substitutional Zr at the Si site 0.6 Å below the Co/Si-terminated CoSi(100) surface was studied in rev-vdW-DF2, where its Zr z-coordinate relative to the top atoms of the clean slab (positive towards vacuum) equals -0.29 Å, its deviation of the zirconium atom from the regular lattice position equals 0.36 Å, its closest zirconium–cobalt contact distance equals 2.38 Å, its closest zirconium–silicon contact distance equals 2.76 Å, its Bader net atomic charge Q(Zr) equals 1.34 e and its maximal displacement magnitude among host atoms equals 0.23 Å.